First-principles data

compound & space group & case & theory & remark & result \\
\hline
Al$_4$NiRhIr$_2$ & P4mm & Ir$_\text{Ni}$[0] defect, 32-atom cell & r2SCAN meta-GGA & - & mean outward shift of the defect site's first shell of neighbours 0.049 Å; largest shift of a host atom 0.052 Å \\
AuTlSb & Pna21 & neutral Au vacancy (site 2 of 2), 24-atom cell & r2SCAN meta-GGA & - & mean outward shift of the defect site's first shell of neighbours -0.228 Å; largest shift of a host atom 0.551 Å \\
VHf$_3$C$_2$As$_2$ & P3m1 & v$_\text{Hf}$[0] defect (site 1 of 3), 32-atom cell & r2SCAN meta-GGA & - & mean outward shift of the defect site's first shell of neighbours 0.097 Å; largest shift of a host atom 0.214 Å \\
CuMo$_2$Ti$_3$ & P4/mmm & V$_\text{Ti}$[0] defect (next to 8 Mo and 6 Ti), 24-atom cell & r2SCAN meta-GGA & - & mean outward shift of the defect site's first shell of neighbours -0.033 Å; largest shift of a host atom 0.062 Å \\
Fe$_3$LaBa$_2$O$_9$ & P-3m1 & V$_\text{Fe}$[0] defect (site 2 of 2), 45-atom cell & r2SCAN meta-GGA & - & mean outward shift of the defect site's first shell of neighbours 0.246 Å; largest shift of a host atom 0.271 Å \\
Tl$_3$Cs$_2$Br$_5$ & C2/m & V$_\text{Tl}$[0] defect (6-fold site), 30-atom cell & r2SCAN meta-GGA & - & mean outward shift of the defect site's first shell of neighbours 0.183 Å; largest shift of a host atom 0.404 Å \\
Zn$_8$S$_4$Se$_3$Te & Pmm2 & S$_\text{Se}$[0] defect (site 2 of 2), 32-atom cell & r2SCAN meta-GGA & - & mean outward shift of the defect site's first shell of neighbours -0.084 Å; largest shift of a host atom 0.089 Å \\
Sn$_2$Ti & Fddd & V$_\text{Sn}$[0] defect (4-fold site), 36-atom cell & r2SCAN meta-GGA & - & mean outward shift of the defect site's first shell of neighbours 0.027 Å; largest shift of a host atom 0.305 Å \\
TaSn3S2Se6 & P3m1 & neutral S vacancy (next to 3 Ta), 36-atom cell & r2SCAN+D3(BJ) & - & mean outward shift of the defect site's first shell of neighbours 0.429 Å; largest shift of a host atom 0.465 Å \\
LuCa$_2$SbO$_6$ & R-3 & V$_\text{Ca}$[0] defect, 40-atom cell & r2SCAN meta-GGA & - & mean outward shift of the defect site's first shell of neighbours 0.196 Å; largest shift of a host atom 0.416 Å \\
Ni4AuGa3 & P4/mmm & neutral Ni-on-Ga antisite (site 2 of 3), 32-atom cell & r2SCAN meta-GGA & doubtful: the result may have an error that comes from the set-up or the analysis & mean outward shift of the defect site's first shell of neighbours -0.010 Å \\
Sn$_3$CuAg$_{11}$Sb & Pmm2 & V$_\text{Sn}$[0] defect (next to 12 Ag), 32-atom cell & r2SCAN meta-GGA & - & mean outward shift of the defect site's first shell of neighbours -0.058 Å; largest shift of a host atom 0.104 Å \\